DFT results

Compound & Symmetry & Method & Average electron effective mass [m_e] \\
\hline
Rb2H2Se & C2/c & r²SCAN+rVV10 & 0.70 \\
Ca2Sb2O2Se3 & C2/m & r²SCAN & 0.32 \\
Sr2Si2O5(OH)2·H2O & Fdd2 & r²SCAN & 0.47 \\
Ba2Sr2Bi2O & I4/mmm & r²SCAN+rVV10 & 0.21 \\
HgRuF5 & C2/c & r²SCAN+rVV10 & 1.70 \\
Ba2AgCuSe2F2 & P-4m2 & r²SCAN & 0.35 \\
Na3MnTi2S6 & P-1 & r²SCAN & 1.90 \\
Li3SbO4 & P2/c & r²SCAN & 0.60 \\
La3BeScS7 & P63 & r²SCAN & 1.20 \\
ScNpTiO6 & P4_2nm & r²SCAN & 4.70 \\
KAgIrF6 & P312 & r²SCAN & 9.30 \\
Ca2La3Si3O13 & P6_3/m & r²SCAN & 7.20 \\
GeIrTe & P2_1 & r²SCAN & 1.60 \\
Cr4OF11 & P1 & r²SCAN+U & 4.60 \\
RuO(SO4) & C2/c & r²SCAN & 0.80 \\
C10H12ClN3O & P-1 & r²SCAN+rVV10 & 6.60 \\
Y2Te4O11 & C2/c & r²SCAN & 2.30 \\
RbK2InCl4 & P2/m & r²SCAN+rVV10 & 0.75 \\
Dy2W3O12 & C2/c & r²SCAN & 2.70 \\
TiAs2O7 & C2/c & r²SCAN & 1.70 \\
K5SnBi3 & P2_1/c & r²SCAN+rVV10 & 0.11 \\
CaZr(PO4)2 & C2/m & r²SCAN & 2.00 \\
Co2SbBr8 & C2/m & r²SCAN+U+rVV10 & 5.50 \\
Cs2TaF7 & C2/c & r²SCAN & 27.00 \\